First-principles data

## K2Hf3Pd9As3P4 in P-6
r²SCAN+rVV10 results
calculated bandgap: 0.00 eV

## CsLuAu$_{2}$Sb$_{2}$ (0001) surface in #194, another cut of the same face
DFT-r2SCAN results
specific surface energy: 0.52 J/m^2

## LiBaLaWO$_{6}$ in #146
DFT-HSE06 results
calculated direct gap E$_{g}$^dir: 4.64 eV

## InAlSb$_{2}$ in #26
r²SCAN+rVV10 results
bulk modulus: 51 GPa

## Sr$_{2}$PtO$_{4}$ (001) surface in #61
DFT-r2SCAN results
E$_{vac}$ − E$_{VBM}$: 2.94 eV

## LiZnAlS3 in P21
DFT-r2SCAN results
bulk modulus: 58 GPa

## Ag$_{6}$Al$_{10}$B (01-12) surface in #160, slab: large
RPBE results
ΔE_H (RPBE): -0.02 eV
ΔE_N (RPBE): -1.16 eV
hydrogen adsorption energy minus nitrogen adsorption energy calculated with the RPBE functional: 1.14 eV

## Sr$_{2}$TiSiO$_{6}$ in #225
DFT-r2SCAN results
self-trapped hole (STH) binding energy: 0.19 eV
STH level depth: 1.01 eV